Computed values

Calculations on HgScPuO$_6$ (space group No. 163) with r2SCAN yield a Sc-site V$_{zz}$ of 2.60 ×10²¹ V/m², a Sc-site field-gradient asymmetry parameter of 0.00, an absolute value of the nuclear quadrupole coupling constant of scandium of 13.8 MHz, a frequency of the uppermost Sc NQR line of 2.97 MHz, an O-site V$_{zz}$ of 5.08 ×10²¹ V/m² and an O-site field-gradient asymmetry parameter of 0.64.
With r2SCAN, we obtain for Cu$_3$GaAl$_2$Se$_6$ (space group No. 5) a C$_{11}$ of 120 GPa, a C$_{12}$ of 58.7 GPa, a C$_{13}$ of 33.8 GPa, a C$_{22}$ of 98.6 GPa, a C$_{23}$ of 58.7 GPa and a C$_{33}$ of 120 GPa.
Calculations on Cu(BF4)2 (space group C2/m) with r²SCAN+U+rVV10 yield a volume per atom of 11.4 Å³ per atom.
With r2SCAN, we obtain for LiAgSe (space group No. 31) an occupation n_4d per Ag atom of 9.9, a centre of gravity of the occupied Ag 4d states with respect to the top of the valence band of -3.85 eV, an occupation n_4p per Se atom of 5.2 and a centre of gravity of the occupied Se 4p states with respect to the top of the valence band of -2.80 eV.
Calculations on ScCoAs (space group No. 62) with r2SCAN yield a heat of formation of -0.93 eV/atom.
Calculations on LiTlY$_2$S$_4$ (space group No. 63) with r²SCAN shifted to the HSE06 gap yield a theoretical E$_{onset}$ − E$_g$ of 0.39 eV, an optical absorption edge at 10 μm⁻¹ (direct transitions only) of 3.84 eV, an α at 589 nm (direct transitions only) of 0.00 per μm and a photovoltaic efficiency limit of a 0.5 μm film from direct optical transitions of 6.7 %.
With r2SCAN, we obtain for Cu(O$_2$)(SeO$_3$) (space group No. 19) a C$_{11}$ of 15.6 GPa, a C$_{12}$ of 15.3 GPa, a C$_{13}$ of 11.2 GPa, a C$_{22}$ of 23.7 GPa, a C$_{23}$ of 12.0 GPa and a C$_{33}$ of 36.9 GPa.
With r2SCAN, we obtain for Dy$_5$Ho$_3$N$_8$ (space group No. 166) a volume per atom of 14.5 Å³ per atom.
Calculations on CaSb$_2$F$_{12}$ (space group No. 2) with r²SCAN+rVV10 yield an occupation n_5s per Sb atom of 0.6, a centre of gravity of the occupied Sb 5s states with respect to the top of the valence band of -6.65 eV, an occupation n_5p per Sb atom of 0.8, a centre of gravity of the occupied Sb 5p states with respect to the top of the valence band of -3.45 eV, an occupation n_2p per F atom of 5.6 and a centre of gravity of the occupied F 2p states with respect to the top of the valence band of -1.41 eV.
With r2SCAN, we obtain for Ru$_3$Rh$_{13}$ (space group No. 38) an average net Bader charge per Ru atom of 0.20 e and an average net Bader charge per Rh atom of -0.05 e.
With r²SCAN+rVV10, we obtain for C$_8$H$_{16}$CuN$_6$O$_7$ (space group No. 2) an average Bader volume of Cu of 10.2 Å^3, an average Bader volume of C of 8.7 Å^3, an average Bader volume of O of 17.3 Å^3, an average Bader volume of N of 13.5 Å^3 and an average Bader volume of H of 3.4 Å^3.
With HSE06, we obtain for Pa$_3$PuO$_8$ (space group No. 221) a theoretical energy band gap of 0.25 eV.
With r²SCAN+U, we obtain for Ba$_2$Fe$_2$As$_4$O$_{11}$ (space group No. 140) a net magnetization of 0.00 Bohr magnetons per atom.
With r2SCAN, we obtain for La$_2$RhAgAu (space group No. 11) a theoretical band gap including spin-orbit coupling of 0.00 eV.
With r²SCAN+rVV10, we obtain for Sr$_3$ScP$_3$ (space group No. 62) a theoretical E$_g$ (direct) of 1.73 eV.
Calculations on Ag$_3$PdBr$_2$Cl$_6$ (space group No. 12) with HSE06 yield a size of the largest magnetic moment inside any bromine atomic sphere of 0.17 Bohr magnetons and a size of the largest magnetic moment inside any silver atomic sphere of 0.13 Bohr magnetons.
With r2SCAN, we obtain for LaYRhCu (space group No. 38) a L* of 76, a CIE a* of 4, a yellowness (b*) of 1 and a C* (CIELAB color) of 4.
With r2SCAN, we obtain for Zr$_3$FeGa$_3$Ge$_2$ (space group No. 189) a Zr-site V$_{zz}$ of -1.96 ×10²¹ V/m², a Zr-site field-gradient asymmetry parameter of 0.81, an absolute value of the nuclear quadrupole coupling constant of zirconium of 8.34 MHz, a frequency of the uppermost Zr NQR line of 2.28 MHz, a Fe-site V$_{zz}$ of 1.61 ×10²¹ V/m² and a Fe-site field-gradient asymmetry parameter of 0.00.
Calculations on La$_4$FeZn (space group No. 15) with r2SCAN yield a magnetization of 0.056 T and a spin polarization of the density of states at the Fermi level of -13 %.
With r2SCAN, we obtain for La$_2$CoGe$_3$ (space group No. 191) a bulk modulus B of 83 GPa.
With r²SCAN+U, we obtain for Mn$_5$(HPO$_4$)$_2$(PO$_4$)$_2$·4H$_2$O (space group No. 15) a heat of formation of -1.94 eV/atom.
Calculations on CsTcHBr6 (space group P-1) with r²SCAN+rVV10 yield an AFM ordering temperature (T$_N$) of 28 K, a magnetic transition temperature (MFA) of 39 K, a T$_{CW}$ of -43 K, a magnon bandwidth of 7.1 meV, a maximum magnon velocity of 4.5 km s⁻¹ and a min. magnon speed of 3.1 km s⁻¹.
With r²SCAN+U shifted to the HSE06 gap, we obtain for Rb3U3Ge2O13 (space group P-62c) a zero-frequency electronic refractive index of 1.86, an optical dielectric constant of 3.47, a 589 nm refractive index of 1.90, a double refraction at long wavelengths of 0.054, a double refraction for 589 nm light of 0.060 and an Abbe's number of 33.
With r²SCAN+rVV10, we obtain for AgInTiTe$_3$ (space group No. 11) an absorptive part of the interband relative permittivity at 0.5 eV of 15, an absorptive part of the interband relative permittivity at 0.75 eV of 11, an absorptive part of the interband relative permittivity at 1 eV of 12, an absorptive part of the interband relative permittivity at 1.25 eV of 13, an absorptive part of the interband relative permittivity at 1.5 eV of 15 and an absorptive part of the interband relative permittivity at 2 eV of 19.